First-principles data

[WC] In2GeSiO7 (Cm, monoclinic), Sn(In), site fraction 1/6 (remark: doubtful: it includes the strain energy of another functional's geometry): substitutional energy = 1.29 eV
[r2SCAN] Au5Ga2Ge2 (C2/m), Cd substituting for Ga, 1 in 6: substitutional energy = -0.09 eV
[r2SCAN] Y7Ga3N2 (P2/m, monoclinic), Si(Ga) (12-fold site), site fraction 1/6: substitutional energy = 0.20 eV
[LDA] stannite-type Cu2S4SnZn, Re substituting for Sn, 1 out of 5 (remark: doubtful: it includes the strain energy of another functional's geometry): substitutional energy = 2.00 eV
[PET-OMat-S (machine-learned potential)] full-Heusler MnCo2Al, Pb(Mn), site fraction 1/8: substitutional energy = 2.60 eV
[PBEsol] Y6Sb2As3Te (P-1), Mn substituting for Sb, 1 in 6: substitutional energy = 4.79 eV
[r2SCAN] Pb2SeTe (Pmmn, orthorhombic), I(Te), site fraction 1/8: substitutional energy = 0.14 eV
[r2SCAN+D3(BJ)] KBaTa2O6 (I4/mmm, tetragonal), N(O), site fraction 1/18: substitutional energy = 2.77 eV
[PBEsol] Hf2TiInC (P2/m, monoclinic), Na(Hf), site fraction 1/12 (remark: doubtful: it relaxed to a cell whose proportions differ from the given one's by over 8%): substitutional energy = 2.08 eV
[mBEEF] NbPtCu4 (F-43m, cubic), Au(Cu), site fraction 1/16 (remark: doubtful: it includes the strain energy of another functional's geometry): substitutional energy = 0.46 eV
[r2SCAN+SOC] fluorite-type platinum dialuminide (Fm-3m, cubic), Li(Pt), site fraction 1/16 (remark: doubtful): substitutional energy = 3.58 eV
[r2SCAN] GaPSSe3 (P1, triclinic), Te(S), site fraction 1/6: substitutional energy = 0.84 eV
[PET-OMAD-S (machine-learned potential)] dizirconium silicide (Zr2Si) (I4/mcm, tetragonal), Nb(Zr), site fraction 1/16: substitutional energy = 0.41 eV
[r2SCAN] BaSrGe2 (Pmc2_1, orthorhombic), K(Ba), site fraction 1/8: substitutional energy = 0.98 eV
[HSE06] Ca4Cu (Pm-3m), Pd substituting for Cu, 1 in 8 (remark: doubtful: it includes the strain energy of another functional's geometry): substitutional energy = -1.77 eV
[r2SCAN+SOC] ε-dititanium nitride (P4_2/mnm, tetragonal), In(Ti), site fraction 1/16: substitutional energy = 3.79 eV
[WC] Al8As5Sb3 (P1), Te substituting for Sb (site 3 of 3), 1 in 6 (remark: doubtful: it includes the strain energy of another functional's geometry): substitutional energy = 0.36 eV
[r2SCAN+SOC] Zr5Pb3Sb (P63/mcm), Mg substituting for Pb, 1 in 12 (remark: doubtful: it includes the strain energy of another functional's geometry): substitutional energy = 1.43 eV
[MACE-MPA-0 (machine-learned potential)] B2 VRu, Co(V), site fraction 1/16: substitutional energy = -0.01 eV
[PBEsol] In5AlAs6 (Pm, monoclinic), Sn(In) (site 5 of 5), site fraction 1/10 (remark: doubtful): substitutional energy = 0.68 eV
[r2SCAN] MnGaGe (P4/nmm, tetragonal), In(Ge), site fraction 1/8: substitutional energy = 0.36 eV
[r2SCAN] Hf2MnIr (P4/mmm), Ni substituting for Ir, 1 in 8: substitutional energy = 1.26 eV
[r2SCAN+SOC] Ba3Mg2Al7 (R-3m), Cd substituting for Al (6-fold site), 1 in 28: substitutional energy = 0.01 eV
[SCAN] D022 niobium trialuminide (I4/mmm, tetragonal), Pt(Nb), site fraction 1/9 (remark: doubtful: it includes the strain energy of another functional's geometry): substitutional energy = 0.12 eV